First-principles data

When AcAtH2 (P-3m1, #164) is calculated with r2SCAN+rVV10 shifted to the HSE06 gap, the refractive index perpendicular to the c axis at 589 nm is 2.38 and the index of refraction along c at a wavelength of 589 nm is 2.40.

When O6PbPtPu (P-31c, #163) is calculated with r2SCAN shifted to the HSE06 gap, the refractive index perpendicular to the c axis at 589 nm is 2.56 and the index of refraction along c at a wavelength of 589 nm is 2.39.

When Ba2InO6Ti (Fm-3m, #225) is calculated with HSE06, the theoretical energy gap for one spin direction is 5.45 eV.

We ran r2SCAN on ordered CeIr2Ge0.5Si1.5 (P-4m2, #115) and found that its theoretical Eg^SOC is 0.00 eV.